Simulation summary

| crystal | space group | system | method | remark | result | measured |
|---|---|---|---|---|---|---|
| zinc-blende ZnSe | F-43m | -1.5% uniaxial strain along [001] | r2SCAN+D3(BJ)-ATM | - | static dielectric constant 9 | unstrained ZnSe (zincblende, F-43m): static permittivity = 9.2 |
| rhombohedral K₃PS₃ | R3m | - | r2SCAN | - | theoretical smallest direct gap 3.155 eV | - |
| monoclinic KAgO₂ | C2/m | - | HSE06 | - | volume 17 Å³ per atom | - |
| tetragonal Ga₄BP₅ | I4̄m2 | - | r2SCAN | - | volume 18 Å³ per atom | - |
| ScAl3Ir4 | Im-3m | - | TPSS | doubtful: it includes the strain energy of another functional's geometry | formation energy -1.0 eV per atom | - |
| trigonal FeHfSb₂ | P3̄m1 | - | LDA | - | density of states within about 0.4 eV of the Fermi level 0.668 states/eV per atom | - |
| rhombohedral HgSc₄As₄Se | R3m | - | PBEsol | - | theoretical band gap 1.3 eV | - |
| trigonal Sc₂HfIr₂ | P3̄m1 | +2.25% uniaxial deformation along [112̄0], cell otherwise fixed | r2SCAN | - | mean distance to the nearest neighbour 2.761 Å; shortest distance from Sc to its first shell of neighbours 2.792 Å; longest distance from Sc to its first shell of neighbours 3.276 Å | - |
| hexagonal WZrGe₂ | P6̄m2 | - | vdW-DF3-opt2 | - | volume 17 Å³ per atom | - |
| rhombohedral BaTiF₆ (barium hexafluorotitanate) | R3̄m | +1.2% uniaxial deformation along [112̄0] | GW (G₀W₀@r2SCAN) | - | theoretical smallest direct gap 8.674 eV | - |
| tetragonal KNa₄CuO₂Se | P4/mmm | - | PBEsol | - | bulk modulus 35 GPa | - |
| Cd2GeO4 | C2/m | - | r2SCAN | doubtful | mean electronic relative permittivity 5.008 | - |
| triclinic InFeF₆ | P1̄ | -1.5% uniaxial deformation along [112̄0], cell otherwise fixed | PBEsol0 | - | net magnetic moment 0.0 μB per atom | - |
| monoclinic Ga₂Si₂O₇ | C2/m | - | PBEsol | - | mean electron effective mass 0.37 electron masses | - |
| trigonal SnBi₄S₇ | P3̄m1 | - | vdW-DF-cx | - | theoretical smallest direct gap 0.378 eV | - |
| orthorhombic ordered Sc₀.₂₅Ga₀.₅Al₀.₂₅N | Amm2 | +1.5% uniaxial deformation along [100] | GW (G₀W₀@r2SCAN) | - | theoretical smallest direct gap 4.028 eV | - |